First-principles data

Calculations on interstitial Mo in alpha-Al2O3 (R-3c) (charge +2, spin 1, about S6 symmetry, nucleus: O with 4 Al at 1.86 to 1.99 Å, 3.3 Å from the atom with the most spin, mean of 6 alike) with hybrid DFT (HSE06) yield a ¹⁷O hyperfine coupling (A_xx + A_yy + A_zz)/3 of 0.41 MHz, an A_dip(¹⁷O) (A∥ = A_iso + 2A_dip) of -0.23 MHz, a ¹⁷O quadrupole coupling constant of 2.38 MHz, an asymmetry parameter η of 0.26 and a net spin within the atom's Voronoi cell of 0.002 electrons.
Calculations on oxygen replacing nitrogen next to silicon replacing boron in hexagonal boron nitride (at the measured lattice, charge 0, atom: Si with 2 N at 1.75 Å and 1 O at 1.91 Å, part of the defect) with PBEsol ΔSCF on r2SCAN geometries (remark: such values missed their lab check; the frozen core may make Si's shifts 10 to 20% too large) yield a Si 2p binding energy minus that of silicon substituting for boron in charge state +1 of -2.38 eV.
Calculations on CO adsorbed on monolayer MoSe2 (freestanding) (molecularly adsorbed at 0.66 per nm²) with RPBE-D3//r2SCAN+rVV10 (remark: not checked against measurements) yield an adsorption energy (negative if bound) of -0.14 eV.
With DFT (r2SCAN), we obtain for Pt migration by the vacancy mechanism in Re (P63/mmc) (on Re's site, paired with a vacancy of Re) (remark: this method missed its lab check on differences between solutes) an intrinsic diffusion activation energy (equilibrium vacancies) of 5.41 eV and a diffusion activation energy at constant vacancy concentration of 2.16 eV.
With DFT (r2SCAN), we obtain for the 13 O atoms (those within 4 Å of the defect) at an O vacancy holding one H (charge +1; as H on metal; the missing O was bonded to 4 In; nearest metals In at 2.0 Å, In at 2.3 Å, In at 2.4 Å, In at 2.8 Å and In at 4.0 Å) in am-In2O3 (remark: not checked against measurements; a learned potential made the glass; without the cell's charged background, about 0.2 eV higher per unit of positive charge) a mean initial-state chemical shift in O 1s binding energy with respect to the same sites in the defect-free host of 0.11 eV.
With TASK on r2SCAN+rVV10 geometries, we obtain for 2H-MoTe2 (P63/mmc) substitutionally doped with titanium to 5.4×10²⁰ cm⁻³ (4.17% of the molybdenum sites) (bulk layered material, dopants in the neutral charge state, periodically repeated, pristine-host r2SCAN+rVV10 cell, C2v (mm2) point symmetry at the dopant site, without SOC) (remark: not checked against measurements; another form is close in energy, and other methods may prefer it; other states lie between the host-like edges) a calculated change in the gap between the host-like VBM and CBM on doping of -0.081 eV.
With PBE0-D3(BJ)//ωB97X-D3(BJ), we obtain for the gas-phase abstraction ScCp2Cl + SiH3 → ScCp2 + SiH3Cl (remark: the same calculation in ωB97M-V missed its lab check on transition metals' reaction enthalpies) a molar reaction enthalpy Δ_rH at T = 298 K of 31.3 kJ/mol.
With transition-state theory on HSE06-D3(BJ)//r2SCAN+rVV10, we obtain for the etch step (*O)SiF3 + HF(g) + NH3(g) → *OH + NH3(g) + SiF4(g) (HF breaking the last Si-O back bond, with NH3 as the proton's relay; once the site has reacted with 1 HF) on (0001) face of alpha-quartz SiO2 bearing 9.7 fluorine atoms per square nanometer (cell area 1.44 nm²) (remark: r2SCAN+rVV10 missed its lab check on barriers; a barrierless path may exist; the products lie above the transition state) a base-10 log of the barrier-crossing rate constant (s⁻¹) at 25 °C, intermediate as initial state of 0.9, a base-10 log of the barrier-crossing rate constant (s⁻¹) at 250 °C, intermediate as initial state of 5.8 and a base-10 log of the barrier-crossing rate constant (s⁻¹) at 600 °C, intermediate as initial state of 8.5.